Calculated properties

Mo(110), with half a layer of O in threefold hollows (2×1), surface Mo atom (bonded to O and 10 Mo, and to O and C of the adsorbate; 1.2 Å below the adsorbate-free surface's top heavy atom; one of 2 alike) beside intact adsorbed tricarbonyl(1,3-cyclohexadiene)ruthenium, coverage 0.89 per nm² by r2SCAN+rVV10 (remark: at best metastable, as a reacted form is lower) -> r(Mo-O) 2.07 angstrom, smallest bonded Mo–Mo distance 2.63 angstrom, Mo-Mo bond length (max) 3.25 angstrom, length of the Mo-O bond to the adsorbed species 2.16 angstrom, length of the Mo-C bond to the adsorbed species 2.25 angstrom